First-principles data

BGa4P4Sb in R3m | DFT-HSE06 | density of states within about 0.2 eV of the Fermi level 0.040 states/eV per atom